Calculated properties

Bi1 Cd1 F1 O2 (space group P2₁/m, #11) was studied in MVS, where its electron band mass equals 0.99 m0.

C₁₆H₄F₆P₂Te₂ (space group P-1, #2) was studied in r²SCAN+D3(BJ) (remark: doubtful), where its electron band mass equals 4.94 m0.

Ag2 Ca1 Se4 Sn1 (space group I-42m, #121) (lattice fixed to that of CaAg₂SnS₄) was studied in EV93, where its electron band mass equals 0.26 m0.

Ca4 O10 Zr3 (space group I4/mmm, #139) (at a pressure of 4 GPa) was studied in r²SCAN+rVV10, where its electron band mass equals 0.53 m0.

carbon dioxide (space group P4₂/mnm, #136) was studied in GLLB-SC, where its electron band mass equals 0.79 m0.

zirconium germanate (space group Cmmm, #65) was studied in PBEsol, where its electron band mass equals 0.37 m0.

Within PBEsol, lithium orthoantimonate (space group I4/mmm, #139) is found to have an electron band mass of 0.58 m0.

LiBSe2 (space group I-42d) (-1.5% uniaxial strain along [001], other dimensions held) was studied in MS0, where its electron band mass equals 0.40 m0.

antimony pentachloride (space group P6₃/mmc, #194) (at a pressure of 1 GPa) was studied in rev-vdW-DF2, where its electron band mass equals 0.32 m0.

Within HSE06, Ba2 Bi1 O6 Sc1 (space group R-3, #148) (remark: doubtful) is found to have an electron band mass of 0.53 m0.

Hf1 La1 N1 O2 (space group Pmma, #51) was studied in PBEsol, where its electron band mass equals 0.51 m0.

1T-hafnium diselenide (space group P-3m1, #164) (under uniaxial strain of +3% in the [0001] direction) was studied in LDA, where its electron band mass equals 0.42 m0.

C₇H₁₀O₅ (space group P2₁, #4) (at a pressure of 3 GPa) was studied in HSE06+D3(BJ), where its electron band mass equals 3.39 m0.

C6H10N4O (space group P-1) (at 1 GPa) was studied in rVV10, where its electron band mass equals 2.84 m0.

S10 Sn1 Ti4 (space group C2/m, #12) (lattice fixed to that of Hf₄SnS₁₀) was studied in rev-vdW-DF2, where its electron band mass equals 0.80 m0.

Within rVV10, C₁₀H₁₀Cl₄N₂Pt (space group C2/m, #12) (at a pressure of 6 GPa) is found to have an electron band mass of 1.95 m0.

Ge2 N8 Si1 Sn3 (space group R3m, #160) was studied in PBEsol, where its electron band mass equals 0.21 m0.

LiNbO2 (space group P63/mmc) (+3% uniaxial strain along [1-100]) was studied in r²SCAN, where its electron band mass equals 1.17 m0.

Within LDA, O3 Pb1 Ru1 (space group P2₁/m, #11) (at a pressure of 2 GPa) (remark: doubtful) is found to have an electron band mass of 1.06 m0.

Ag1 Cd1 P1 S4 (space group I-4, #82) (lattice fixed to that of NaCdPS₄) was studied in WC, where its electron band mass equals 0.24 m0.

Cd2Pb2S2SeTe (space group Amm2) (on the lattice of Cd2Hg2S2SeTe) was studied in r²SCAN, where its electron band mass equals 0.31 m0.

Au1 F6 Ta1 (space group R-3, #148) was studied in r²SCAN, where its electron band mass equals 0.83 m0.

Within vdW-DF-cx, Al2 In2 S1 Te3 (space group P3m1, #156) is found to have an electron band mass of 0.15 m0.

Al1 Bi3 Mo4 N12 (space group C2, #5) was studied in PBEsol, where its electron band mass equals 0.96 m0.

Within optB88-vdW, β-tin(II) sulfide ((010) biaxial strain, ε = +1%) is found to have an electron band mass of 0.23 m0. In experiments on unstrained SnS (Pnma), the electron mass is 0.45 m_e (density-of-states, approximate).

Within r²SCAN, CsSnPBr6 (space group P312) is found to have an electron band mass of 0.74 m0.

Within HSE06+D3, chloroform (space group P6₃, #173) (at a pressure of 3 GPa) is found to have an electron band mass of 1.31 m0.

Be5 Cd3 S4 Se4 (space group P3m1, #156) (at a pressure of 8 GPa) was studied in PBEsol, where its electron band mass equals 0.21 m0.

R-niobium(V) oxide ((100) biaxial strain, ε = +0.75%) was studied in LDA, where its electron band mass equals 0.68 m0. Experiment gives unstrained Nb2O5 (phase not stated) an electron mass of 3 m_e (density-of-states).

Cs2 H6 Ni1 Pd1 (space group P-3m1, #164) was studied in HSE06, where its electron band mass equals 0.40 m0.

As7 Ga1 In6 (space group R3, #146) was studied in HISS, where its electron band mass equals 0.05 m0.

Within GLLB-SC, sulphur dioxide (space group Aea2, #41) is found to have an electron band mass of 3.14 m0.